Compound & Symmetry & Case & Method & Remark & Result & measured \\
\hline
Ga2AsBi & R3m & (11-20) surface, 8.4 Å film & MACE-MPA-0 (machine-learned potential) & - & specific surface energy 0.32 J/m² & - \\
ZrTiN2 & P-6m2 & - & DFT (PBE) & - & cell length a 3.075 angstrom; unit cell dimension c 5.311 angstrom; ρ$_{calc}$ 6.380 g cm⁻³; average nearest-neighbor distance 2.198 angstrom; minimum distance between any two atoms 2.178 angstrom & - \\
PtPdGeSi (100) & Pmn2$_1$ & 7.1 Å film & PW91 & - & workfunction 4.73 eV & - \\
ordered Mg$_{0.75}$Zn$_{0.25}$O & Pm$\bar{3}$m & - & r2SCAN meta-GGA & - & cell volume per atom 9.4 Å3/atom & - \\
P-Cu$_2$WS$_4$ & - & 2D sheet, 4 layers & vdW-DF-cx & - & computed smallest valence-to-conduction band gap at the same k-point 1.528 eV & - \\
hexagonal Rb$_3$Sb (0001) & P6$_3$/mmc & 5.6 Å film & DFT (PBEsol) & - & ionisation energy 2.10 eV & Rb3Sb (P63/mmc): ionisation energy 2.2 eV (film, effective photoemission threshold of photocathode) \\
Hf$_2$CSi & Pmn2$_1$ & - & PET-MAD-S 1.6 (machine-learned potential) & without LO-TO splitting & highest-frequency Γ mode without LO–TO splitting 600 cm⁻¹ & - \\
ZrOS & P213 & - & DFT (PBEsol) & - & E$_{form}$ -2.61 eV per atom & - \\
Sc2YInAl2N6 & P1 & neutral In-on-Sc antisite (site 1 of 2), 36-atom cell & HSE06 hybrid DFT & - & computed width of the largest electronic gap close to E$_F$ 3.388 eV; computed E$_{LUMO}$ − E$_{HOMO}$ 3.388 eV & - \\
CdZn5S6 & P3m1 & neutral Zn vacancy (site 3 of 5), 48-atom cell & PBE+D3(BJ) & doubtful & total spin moment m$_s$ of the cell 0.409 Bohr magnetons; maximum local spin moment 0.056 Bohr magnetons & - \\
InAl2P3 & P3m1 & neutral In interstitial, 24-atom cell & DFT (PBE) & - & computed E$_{LUMO}$ − E$_{HOMO}$ 0.000 eV & - \\
B2NP & R3m & (11-20) surface, 8.6 Å film & HSE06@PBE & - & EA 4.08 eV & - \\
ordered Zr$_{0.2}$Ti$_{0.8}$N & Immm & - & DFT (PBE) & - & cell length a 3.058 angstrom; b-axis lattice constant 4.345 angstrom; unit cell dimension c 15.29 angstrom; ρ$_{calc}$ 5.765 g cm⁻³; average nearest-neighbor distance 2.130 angstrom; minimum distance between any two atoms 2.119 angstrom & - \\
NbSnS$_4$ & C2/m & 2D sheet, 2 layers & PBE+D3(BJ) & - & average nearest-neighbor distance 2.475 angstrom; thickness between the outermost atoms 8.593 angstrom; average spacing between neighboring layers 5.635 angstrom & - \\
Sc2InN3 & P-3m1 & neutral Li interstitial, 48-atom cell, from the pure elements & r2SCAN meta-GGA & - & E$_f$ 2.61 eV & - \\
Al2AsP & P3m1 & (11-20) surface, 9.8 Å film & DFT-LDA & - & average nearest-neighbor distance 2.362 angstrom; geometric slab thickness excluding atomic radii 8.405 angstrom; minimum distance between any two atoms 2.285 angstrom & - \\
TiW$_2$MoSe$_4$Te$_3$S & Pm & - & PBE+D3(BJ) & - & near-Fermi-level density of states (DOS, window half-width ≈ 0.4 eV) 0.334 states/eV per atom & - \\
monoclinic InSe & - & - & PBE+D3(BJ) & - & cell volume per atom 25.7 Å3/atom & - \\
Ge2STe & Cm & (010) surface, 4.0 Å film & DFT (PBEsol) & - & ionisation energy 4.84 eV & - \\
ordered Cd$_{0.5}$Hg$_{0.5}$Te & R3m & Vac$_{Hg}^{×}$, 28-atom cell, from the pure elements & MACE-MPA-0 (machine-learned potential) & - & E$_f$ 0.82 eV & - \\
VW2Ge6 & C2/m & - & DFT (PBE) & - & E$_{form}$ -0.01 eV per atom & - \\
In$_3$SbBi$_2$ & P3m1 & Vac$_{Bi}^{×}$ (site 1 of 2), 24-atom cell & DFT (PBEsol) & - & average outward breathing displacement of the defect's nearest neighbours -0.421 angstrom; largest displacement magnitude among host-lattice atoms 0.679 angstrom & - \\
Ba$_2$SrTi$_3$O$_9$ & Cmmm & - & DFT (PBE) & - & E$_{form}$ -3.08 eV per atom & - \\
AlGa3Sb4 & P-43m & Ge substituting for Sb, 25% Ge & DFT (PBE) & doubtful & total spin moment m$_s$ of the cell 0.319 Bohr magnetons; maximum local spin moment 0.027 Bohr magnetons & - \\